La₄RuPt₂ (Pbam, #55); DFT-r2SCAN; mean ε2 over 800–2500 nm (interband only, no Drude term) 34
Rb₃BiNp₂Se₆ (C2/m, #12); r2SCAN+rVV10; b-axis hole effective mass 2.7 mₑ; hole effective mass at 15° from the a* axis 5.5 mₑ; hole band mass in a direction inclined at 15° to [001] 10 mₑ
Ti₃Ru₄Si (R3̄m, #166); DFT-r2SCAN; K0 247 GPa
LaZn₂AlSi (Imm2, #44); DFT-r2SCAN; resistivity–mean free path product along the worst axis 44.6 ×10⁻¹⁶ Ω m²
Rb₃Ca(PO₄)₂ (C2/m, #12); r2SCAN shifted to the HSE06 gap; refractive index extrapolated to infinite wavelength 2.51; high-frequency relative permittivity 6.32; refractive index n (λ = 589 nm) 1.46; static electronic birefringence 1.888; birefringence Δn at 589 nm 0.669; photon energy hν at the 1 per micron onset of direct absorption 0.70 eV
BaAu₁₁Ga (C2/m, #12); DFT-r2SCAN; electric field gradient (EFG) Vzz at barium nuclei -1.84 ×10²¹ V/m²; η of the EFG at Ba 0.85; magnitude of CQ(Ba) 10.5 MHz; highest ν_NQR(Ba) 5.85 MHz; electric field gradient (EFG) Vzz at gallium nuclei -10.1 ×10²¹ V/m²; η of the EFG at Ga 0.17
V2Au (C2/m); DFT-r2SCAN; K0 154 GPa
MnCr₄Te₈ (R3̄m, #166); r2SCAN+rVV10; electric field gradient (EFG) Vzz at manganese nuclei 0.51 ×10²¹ V/m²; η of the EFG at Mn 0.00; magnitude of CQ(Mn) 4.11 MHz; highest ν_NQR(Mn) 1.23 MHz